First-principles data

Si0.5Ge0.5(100) surface with OH on the dimer Si and H on the dimer Ge, in a zigzag pattern along each row, band of the Mo-O stretch of O bonded to Mo and Si (mixed with the Si-O stretch of O bonded to Mo and Si; one mode per cell) at the reacting site after the step O-H* + MoO2Cl2 → O-MoO2Cl* + HCl, cell area 1.2 nm² | r2SCAN+rVV10 (remark: one random arrangement of the alloy; the product may have lower forms) | mean length of the stretching bonds 1.833 Å | Cartesian force constant between the bond's two atoms (along the bond) 24.8 eV/Å² | share of the named motion in the band 47 %
pristine Mo(110), band of the C-O stretch of O bonded to C and two Mo (the highest in wavenumber of 3 such; one mode per cell) at the reacting site after the step Ru(dmbd)(CO)3 → Ru(dmbd)(CO)2* + CO* (dmbd = 2,3-dimethylbutadiene), cell area 1.1 nm² | PBEsol (remark: the product may have lower forms) | mean length of the stretching bonds 1.288 Å